DFT results

Crystal	Symmetry	Case	Method	Remark	Result
Cr3Ni	Cmmm	-	GGA-PBEsol	-	lowest zone-center optical phonon frequency (negative if imaginary) -44.45 cm-1
tetragonal Ba5OSb2Se	#123	-	GGA-PBEsol	-	lowest zone-center optical phonon frequency (negative if imaginary) -89.88 cm-1
PuAl2	Fd-3m	-	GGA-PBEsol	not the ground state	lowest zone-center optical phonon frequency (negative if imaginary) 56.45 cm-1
monoclinic InK2Sb2Tl	#8	-	LDA	-	lowest zone-center optical phonon frequency (negative if imaginary) 51.48 cm-1
cubic AlCaIrTi	#216	-	GGA-PBEsol	-	lowest zone-center optical phonon frequency (negative if imaginary) 152.4 cm-1; birefringence Δn (ne − no) 0.000
Cu6Hf2TaAs6	P-31m	-	PET-MAD-S 1.6 (machine-learned potential)	-	lowest zone-center optical phonon frequency (negative if imaginary) 48.12 cm-1
trigonal AgCuNi2Sn4	#164	-	HSE06	-	lowest zone-center optical phonon frequency (negative if imaginary) 60.18 cm-1
orthorhombic C3Hf4S	#65	-	MACE-MPA-0 (machine-learned potential)	-	lowest zone-center optical phonon frequency (negative if imaginary) 78.24 cm-1
orthorhombic Au9CuNi2	#65	-	GGA-PBEsol	-	lowest zone-center optical phonon frequency (negative if imaginary) 65.78 cm-1
trigonal CoCuRu	#156	-	PET-OMat-S (machine-learned potential)	-	lowest zone-center optical phonon frequency (negative if imaginary) 64.64 cm-1
trigonal HgS3SeZn3	#156	-	GGA-PBEsol	-	lowest zone-center optical phonon frequency (negative if imaginary) 22.46 cm-1
cubic Ba2O6SnTi	#225	(001) plane strained biaxially by -1.5%	GGA-PBEsol	-	lowest zone-center optical phonon frequency (negative if imaginary) 100.1 cm-1; mean high-frequency relative permittivity 5.272; directionally averaged long-wavelength refractive index 2.296; birefringence Δn (ne − no) -0.004